Task: estimate the LAK on r2SCAN geometries result for an O atom (bonded to 3 Ga; 2.72 Å from the defect) at an O vacancy (charge 0; the missing O was bonded to 1 In, 1 Ga and 1 Zn; nearest metals Zn at 1.6 Å, Ga at 1.9 Å, In at 1.9 Å, Ga at 2.6 Å and Ga at 3.0 Å) in a-InGaZnO4 (remark: such values missed their lab check; a learned potential made the glass).
Answer: ¹⁷O QCC (C_Q) 5.85 MHz